DFT results

HSE06 predicts that Mo at the Al position (MoAl) in wurtzite aluminum nitride (P63mc) (charge -1, spin 2, about C1 symmetry, nucleus: N with 3 Al at 1.82 to 1.84 Å and 1 Mo at 2.18 Å, 2.18 Å from the atom with the most spin) has a smallest-magnitude principal value of the ¹⁴N hyperfine tensor of 0.50 MHz, a principal component of A(¹⁴N) with the second-largest magnitude of 1.49 MHz, a ¹⁴N HFC tensor principal value of greatest magnitude of 1.99 MHz and a core polarisation term of the ¹⁴N isotropic HFCC of -0.96 MHz.

HSE06 predicts that Co at the Ga position (CoGa) in alpha-gallium nitride (charge +1, spin 5/2, about C3v symmetry, nucleus: N with 1 Co at 1.91 Å and 3 Ga at 1.98 to 1.99 Å, 1.91 Å from the atom with the most spin, mean of 3 alike) has a smallest-magnitude principal value of the ¹⁴N hyperfine tensor of 4.94 MHz, a principal component of A(¹⁴N) with the second-largest magnitude of 5.17 MHz, a ¹⁴N HFC tensor principal value of greatest magnitude of 11.1 MHz and a core polarisation term of the ¹⁴N isotropic HFCC of -3.76 MHz.

HSE06 predicts that a Mg–N defect pair (MgB–NB) in hexagonal boron nitride (at the measured lattice, charge +2, spin 1/2, about C1 symmetry, nucleus: N with 3 B at 1.43 to 1.45 Å, 2.4 Å from the atom with the most spin) has a smallest-magnitude principal value of the ¹⁴N hyperfine tensor of 4.44 MHz, a principal component of A(¹⁴N) with the second-largest magnitude of 4.70 MHz, a ¹⁴N HFC tensor principal value of greatest magnitude of 12.5 MHz and a core polarisation term of the ¹⁴N isotropic HFCC of -2.48 MHz.

HSE06 predicts that a F–N defect pair (FO–NO) in ferroelectric orthorhombic hafnium oxide (charge -1, spin 1/2, on the O site with 3 Hf at a mean 2.10 Å and the O site with 4 Hf at a mean 2.18 Å, about C1 symmetry, nucleus: N with 4 Hf at 2.09 to 2.20 Å, part of the defect, 4.64 Å from the atom with the most spin) (remark: this charge is never the stable one; the electron may be partly the host's own) has a smallest-magnitude principal value of the ¹⁴N hyperfine tensor of 0.04 MHz, a principal component of A(¹⁴N) with the second-largest magnitude of -0.05 MHz, a ¹⁴N HFC tensor principal value of greatest magnitude of -0.07 MHz and a core polarisation term of the ¹⁴N isotropic HFCC of 0.01 MHz.

HSE06 predicts that a Mg–Ti defect pair (MgSi–TiSi) in beta-silicon nitride (P63/m) (charge -1, spin 1/2, about C1 symmetry, nucleus: N with 3 Si at 1.74 to 1.76 Å, 2.86 Å from the atom with the most spin) has a smallest-magnitude principal value of the ¹⁴N hyperfine tensor of 0.85 MHz, a principal component of A(¹⁴N) with the second-largest magnitude of 0.86 MHz, a ¹⁴N HFC tensor principal value of greatest magnitude of 14.0 MHz and a core polarisation term of the ¹⁴N isotropic HFCC of -4.23 MHz.